DFT results

- Al(CH3CH(CH2)CH3)3Cl* + RuCl(CO)3* → Al(CH3CH(CH2)CH3)2Cl* + Ru(CH3CH(CH2)CH3)Cl(CO)3* on the Al/Ru-terminated RuAl(110) surface: RPBE//rev-vdW-DF2 (remark: this method puts whole depositions too far uphill; a ligand is bound by another atom than usual) reaction energy with each species adsorbed separately -1.04 eV
- O2(ads) → 2 O(ads) on Ru(0001) covered with 2.9 PF3 nm⁻², cell cross-section 1.02 nm^2: optB88-vdW//rev-vdW-DF2 (remark: not checked against measurements; an adsorbed state may be short-lived) reaction energy with each species adsorbed separately -3.74 eV
- otherwise clean GaAs(110), reaction CH3* + H* → CH4(g) (recombinative desorption) at two bonded surface atoms (In-CH3 and As-H), 1.35 nm² cell: ωB97M-V//r2SCAN+rVV10 (remark: not checked against measurements) net reaction energy to the desorbed, separated products -0.31 eV, reaction energy with products still adsorbed -0.54 eV, energy of desorption of the gaseous product 0.23 eV
- the reaction AlHI2* → AlI2* + H* on Al-terminated NiAl(100): optB88-vdW//rev-vdW-DF2 (remark: this method puts whole depositions too far uphill; an adsorbate has partly split) reaction energy with each species adsorbed separately -0.11 eV
- N(CH3)2* → CH3NCH2* + H* on the Mo/Si-terminated (110) surface of tetragonal MoSi2: optB88-vdW//rev-vdW-DF2 (remark: not checked against measurements) reaction energy with each species adsorbed separately -0.27 eV
- bare Ti(0001), reaction Ti(NMe2)4 → Ti(NMe2)3* + NMe2* (dissociative adsorption), 1.19 nm² cell: r2SCAN+rVV10 (remark: not checked against measurements; r2SCAN+rVV10's magnetism here may be an artefact) E(product) − E(separated reactants) -2.58 eV, energy change from the separated reactants to the product, at the best site located -2.90 eV
- AlHF2(a) → AlF2(a) + H(a) on the Al-terminated (10-11) face of Ni2Al3: optB88-vdW//rev-vdW-DF2 (remark: this method puts whole depositions too far uphill) reaction energy with each species adsorbed separately 0.33 eV
- reaction CO* → C* + O* on Si-terminated NbSi2(10-12) precovered with 11.7 O per nm², cell cross-section 1.53 nm^2: optB88-vdW//rev-vdW-DF2 (remark: not checked against measurements; the surface itself rearranges; the layer rearranges into a higher form than its reference, and a lower one may exist; the layer has a lower arrangement that the search missed; may include a further rebuilding of the surface) reaction energy with each species adsorbed separately -0.99 eV
- loss of a C atom from CCHCHCHCC* to the Rh(100) surface, leaving CCHCHCHC* + C*: rev-vdW-DF2 (remark: not checked against measurements) reaction energy with each species adsorbed separately -0.59 eV
- tmeda* → CH3N(CH3)CH2CHN(CH3)CH3* + H* on Co/Si-terminated CoSi2(110), tmeda: tetramethylethylenediamine: rev-vdW-DF2 (remark: not checked against measurements) reaction energy with each species adsorbed separately -0.32 eV
- Al3O3N glass, reaction Al-N + H2 → Al-H + H-N of one molecule with one Al-N bond, one 1.93 Å Al–N bond chosen for a low-energy product, attacked Al bonded to 2 O + 2 N, leaving N bonded to 4 Al, its other bonds at 100°, 107° and 107° to the reacting bond: r2SCAN+rVV10 (remark: this method missed its lab check on reaction energies; a learned potential made the glass; other bonds change too; the search is unsure in glasses with a metal) product-state energy with the free molecule plus empty glass as the zero of energy (negative = more stable) 0.02 eV
- the reaction CH3CHC* → CH2CHC* + H* on Al/Cu-terminated η2-CuAl(001) (axes b < c < a): RPBE//rev-vdW-DF2 (remark: not checked against measurements) reaction energy with each species adsorbed separately 0.62 eV